Q: What does harmonic transition-state theory on r2SCAN+rVV10//rev-vdW-DF2 give for the reaction CH3OH* → CH3* + OH* on Ru(0001) precovered with 1.3 (EtCp) per nm² (1.59 nm² cell) (remark: the same calculation in rev-vdW-DF2 missed its lab check on clean surfaces' barriers; only an estimate, as no saddle converged)?
A: The log10 of the forward rate constant in s⁻¹ (200 °C) is -0.3, the log10 of the forward rate constant in s⁻¹ (300 °C) is 2.0, the log10 of the forward rate constant in s⁻¹ (400 °C) is 3.6, the log10 of the backward rate constant in s⁻¹ (300 °C, per site at unit coverages) is -7.1 and the log10 of the reaction probability per collision from the gas (300 °C, if the layer doesn't block it) is -7.4.

Q: What does transition-state theory on rev-vdW-DF2//r2SCAN+rVV10 give for phenylphosphonic acid adsorbed on bare Cu(111) slab (0.88 nm² cell) (remark: this method missed its lab check on desorption)?
A: The Arrhenius activation energy of molecular desorption (250 °C) is 1.00 eV, the log10 of the rate constant of molecular desorption in s⁻¹ (150 °C) is 6.1, the log10 of the rate constant of molecular desorption in s⁻¹ (250 °C) is 8.4, the log10 of the rate constant of molecular desorption in s⁻¹ (350 °C) is 9.9 and the log10 of the rate constant of molecular desorption in s⁻¹ (450 °C) is 11.0.